With band alignment in G0W0 (on r²SCAN's bands), we obtain for the (132) surface of Cd4BeTe5 [I-4] a G₀W₀ ionisation potential (IP) of 6.34 eV, an electron affinity χ at the G_0W_0 level of 4.15 eV, a VBO for holes coming from CdTe (G₀W₀, most stable face) of 0.05 eV, a G0W0 limiting barrier height from CdTe of 0.05 eV and a ΔE_c relative to CdTe (G0W0, most stable surface) of 0.34 eV.
Calculations on the (001) surface of Sr₄AlTi₂NbO₁₂ [I4/mmm] with band alignment in G0W0 (on r²SCAN's bands) (remark: from the mean of two faces 2.4 eV apart) yield a G₀W₀ ionisation potential (IP) of 6.31 eV and a depth of the G0W0 conduction band minimum below the vacuum level at the most stable surface of 2.38 eV.
Calculations on the (11-20) surface of Ge₃TeS₂ [P3m1] with band alignment in G0W0 (on r²SCAN's bands) (remark: a learned potential puts a cut that couldn't be used 0.12 J/m² lower) yield a G₀W₀ ionisation potential (IP) of 5.12 eV, an electron affinity χ at the G_0W_0 level of 4.41 eV, a VBO for holes coming from GaAs (G₀W₀, most stable face) of -0.61 eV, a G0W0 limiting barrier height from GaAs of -0.61 eV and a ΔE_c relative to GaAs (G0W0, most stable surface) of -0.24 eV.
With G₀W₀@r²SCAN, with the vacuum from r²SCAN, we obtain for the (110) surface of TiSn₂O₆ [P4₂/mnm] a G₀W₀ ionisation potential (IP) of 8.91 eV and an electron affinity χ at the G_0W_0 level of 4.97 eV.